{"formula": "aqueous [Pt(C2H8N2)2]²⁺", "case": "square planar, singlet, ligand bound by 4 amine N; ligand, in any protonation state: ethylenediamine", "xc": "B3LYP-D4/C-PCM with no outer waters", "N–H bond length of the H with the most positive partial charge [angstrom]": 1.025, "E_ZPE [kJ/mol]": 615.1, "CN_Pt": 4}
{"formula": "thermal ALD of TiAl on Al-terminated γ-TiAl(110) from TiCpCl3, then Al(CH3)3", "case": "doses: 10 Pa for 2 s then 100 Pa for 10 s, with 5 s purges", "xc": "a mean-field microkinetic model on rev-vdW-DF2 (worse than guessing on published processes)", "remark": "this model missed its lab check; the model has no sink for the precursor's carbon, so any that stays limits growth; no growth of TiAl, with solid TiC favoured; that may be false, as this functional puts deposition too far uphill", "net Al loading per cycle at T = 200 °C [atoms/nm²]": 0.00, "net Ti loading per cycle at T = 200 °C [atoms/nm²]": 0.00}
{"formula": "monoclinic HfO2", "sg": "P21/c", "case": "C on O's site next to La on Hf's site, in its lowest form at each charge", "xc": "r²SCAN", "remark": "the supercell may bias an open shell's anisotropy; not checked against measurements", "algebraically smallest eigenvalue of P_ij, the elastic dipole tensor, in the 0 charge state (positive if the crystal expands) [eV]": 16.2, "middle principal value of the elastic dipole tensor P_ij at q = 0 (positive = expands the crystal) [eV]": 23.5, "P_1 in the 0 charge state (elastic dipole principal values ordered P_1 ≥ P_2 ≥ P_3, positive for dilatation of the crystal) [eV]": 32.0}
{"formula": "a-In–Ga–Zn–O with cation ratio In:Ga:Zn = 3:2:1", "case": "In atom (bonded to 6 O at 2.10 to 2.29 Å), non-defective cell, melt-quench realization 7", "xc": "HSE06 on r2SCAN geometries", "remark": "such values missed their lab check, which had only other elements; a learned potential made the glass", "nuclear quadrupole interaction constant C_Q(¹¹⁵In) [MHz]": -170}
{"formula": "gas-phase formation of SiH₂(OCH₃)₂ and SiH₃OCH₃ from SiH(OCH₃)₃ and SiH₄ via ligand exchange", "xc": "CCSD(T)//ωB97X-D3(BJ)", "remark": "not checked against measurements; part of the path wasn't followed, so the barrier may be higher", "enthalpy change from the separated reactants to the singlet activated complex at 298 K [kJ/mol]": 106.6}
{"formula": "reaction Ti(N(CH3)2)2Cl2* + Si* → Ti(N(CH3)2)2Cl* + SiCl* on Si/Ti-terminated Ti5Si3(0001)", "xc": "rev-vdW-DF2", "remark": "this method puts whole depositions too far uphill; the program warned about an electronic state", "Δ_rE for separately adsorbed species [eV]": 0.08}
{"formula": "interstitial Cl in amorphous In-Ga-Zn oxide (In:Ga:Zn = 2:1:2)", "case": "at a site where it rests at charge -1 as a chloride ion, with Cl bonded to Zn at 2.57 Å, Ga at 2.60 Å, Zn at 2.63 Å, In at 2.66 Å, In at 2.98 Å, Fermi level at the conduction band minimum, against ½Cl2", "xc": "r²SCAN", "remark": "a learned potential made the glass; not checked against measurements; one site in one model", "defect formation energy E^f[X^q] for q = -1 [eV]": -0.50}
{"formula": "amorphous In-Ga-Zn oxide (In:Ga:Zn = 1:3:6)", "case": "O atom (bonded to 2 Ga and 1 Zn; 2.62 Å from the defect) at interstitial H (charge -1; as H on metal; nearest metals Zn at 1.6 Å, Zn at 1.7 Å, Zn at 2.8 Å, Zn at 2.8 Å and Ga at 2.9 Å)", "xc": "LAK on r2SCAN geometries", "remark": "such values missed their lab check; a learned potential made the glass; usually not the lowest form at this charge; includes a lasting rearrangement of the glass", "nuclear quadrupole coupling constant C_Q of ¹⁷O [MHz]": 5.60}
{"formula": "gas-phase ligand exchange Ti(N(CH3)2)2Cl2 + SiH2Cl2 → Ti(N(CH3)2)Cl3 + SiH2ClN(CH3)2", "xc": "PBE0-D3(BJ)//ωB97X-D3(BJ)", "remark": "not checked against measurements", "ΔH of reaction at 298 K [kJ/mol]": -27.5}
{"formula": "O on C's site near the interface of SiO2 on the polar faces of 4H-SiC", "case": "3.6 Å into the 4H-SiC from interface 2, the C face, (000-1), of 4H-SiC against SiO2, at a site bonded to 4 Si", "xc": "r²SCAN", "remark": "one site in one model; a metastable level in HSE06; the same calculation in HSE06 missed its lab check", "ε(+2/+1) − E_VBM, 4H-SiC [eV]": 1.08, "ε(+1/0) − E_VBM, 4H-SiC [eV]": 0.87}
{"formula": "otherwise clean Si(111)-2×2 with adatoms", "case": "band of the bend of GeH bonded to three Si (2 modes per cell) at the reacting site before the step Cl* + H* → HCl(g) (at an adatom and the nearest rest atom (Si-Cl and Ge-H)), cell area 1.5 nm²", "xc": "r2SCAN+rVV10", "harmonic vibrational frequency of the band's lowest mode [cm^-1]": 575, "harmonic wave number of the uppermost mode in the band [cm^-1]": 584}
{"formula": "C on O's site with added F near the interface of amorphous SiO2 on amorphous InGaZnO4", "case": "4.0 Å into the amorphous InGaZnO4 from interface 1", "xc": "r²SCAN", "remark": "one site in one model; one charge is only metastable; the glass itself may hold the carrier; includes a wider rearrangement of the stack; an unsure charge correction; the same calculation in HSE06 missed its lab check", "+5/+3 CTL referenced to the VBM of amorphous InGaZnO₄ [eV]": 2.15}
{"formula": "clean Ru(0001)", "case": "band of the symmetric Ru-C stretch of CH bonded to two C and Ru (2 modes per cell) at the reacting site after the step RuCp2 → Ru(C5H5)* + C5H5*, cell area 1.0 nm²", "xc": "r2SCAN+rVV10", "remark": "the product may have lower forms", "⟨d⟩ of the stretching bonds [angstrom]": 2.275, "longitudinal Cartesian force constant between the bonded atoms [eV/Å²]": 3.0, "contribution of the assigned motion to the band [%]": 60}
{"formula": "Zr (single atom) / free-standing pristine 1L GaSe", "xc": "RPBE on r2SCAN+rVV10 geometries", "remark": "not checked against measurements; the atom pulls one of the sheet's from its place", "penetration barrier through the sheet from the landing site [eV]": 2.66}
{"formula": "hydroxylated rutile SnO2(110), with 4.7 terminal OH and 4.7 bridging OH per nm²", "case": "ordered monolayer of the aminosilane C14H16F17NSi (O-H* + R-SiMe2(NMe2) → O-SiMe2R* + HNMe2, R = 1H,1H,2H,2H-perfluorodecyl), Γ = 2.33 molecules nm⁻², 1/cell", "xc": "optB88-vdW on rev-vdW-DF2 geometries", "remark": "this kind of calculation missed its lab check; sensitive to the slab's thickness; such changes were mostly too negative", "work function change upon coating (vacuum level shift, no band bending) [eV]": 0.49}
{"formula": "hydroxylated bixbyite Y2O3(111), with 3.1 bridging OH per nm²", "case": "reaction OH* + N2H4 → NHNH2* + H2O (surface group's replacement), 1.94 nm² cell", "xc": "r2SCAN+rVV10", "remark": "not checked against measurements; a higher saddle may lie on the way; the saddle covers only part of the step; the saddle may be that of another motion", "forward barrier from the adsorbed state [eV]": 0.88, "barrier height measured from the separated reactants [eV]": -0.41, "activation energy of the back reaction from an intermediate [eV]": 0.37, "effective activation barrier E_eff (maximum height of any state above any preceding state, desorption included) [eV]": 1.64}